Computed values

| Formula | Space group | Functional | Result |
|---|---|---|---|
| Sr3Cu2Sc2O5S2 | I4/mmm | r2SCAN | ab-plane effective electron mass 0.41 m0; electron effective mass along the c axis 0.54 m0 |
| Ag4 Mg2 Zn3 | C2/m | r2SCAN | maximum ρλ over the transport axes 12.8 ×10⁻¹⁶ Ω m² |
| Al5 Ba4 Ge1 Sr1 | P-6m2 | r2SCAN | stiffness coefficient c11 61.3 GPa; stiffness coefficient c12 16.8 GPa; stiffness coefficient c13 20.1 GPa; stiffness coefficient c33 68.5 GPa; stiffness coefficient c44 20.7 GPa |
| Bi3 Pd13 | Amm2 | r2SCAN | plasma energy 2.60 eV; RMS Fermi velocity 3.30 ×10⁵ m/s; figure of merit ρ0λ 26.0 ×10⁻¹⁶ Ω m²; lowest Drude plasma frequency 2.36 eV; maximum plasma frequency 2.97 eV; ρ × λ (best axis) 21.1 ×10⁻¹⁶ Ω m² |
| Ga5 Ir1 Ti1 | P4/mmm | r2SCAN | 3d orbital population per Ti atom (occupied states) 3.0; mean energy of the filled titanium 3d states measured from the Fermi level -2.15 eV; 5d orbital population per Ir atom (occupied states) 8.1; mean energy of the filled iridium 5d states measured from the Fermi level -3.64 eV; 4s orbital population per Ga atom (occupied states) 1.0; mean energy of the filled gallium 4s states measured from the Fermi level -7.28 eV |
| Ac2 Cd1 O6 Tc1 | C2/m | r²SCAN shifted to the HSE06 gap | long-wavelength index of refraction 2.15; ion-clamped dielectric constant 4.63; refractive index n (λ = 589 nm) 2.21; optical anisotropy Δn in the long-wavelength limit 0.031; refractive-index anisotropy at 589 nm 0.032; νd 28 |
| Fe2 O8 V3 | Cmc2_1 | r²SCAN+U shifted to the HSE06 gap | long-wavelength index of refraction 2.56; ion-clamped dielectric constant 6.53; refractive index n (λ = 589 nm) 2.81; optical anisotropy Δn in the long-wavelength limit 0.552; refractive-index anisotropy at 589 nm 0.825; direct absorption onset at α = 1 μm⁻¹ 1.73 eV |
| Mo2 Ni1 P4 V1 | P-3m1 | r2SCAN | V 3d partial density of states at the Fermi level per eV per V atom 1.13; Mo 4d partial density of states at the Fermi level per eV per Mo atom 0.45; Ni 3d partial density of states at the Fermi level per eV per Ni atom 0.21; P 3p partial density of states at the Fermi level per eV per P atom 0.083 |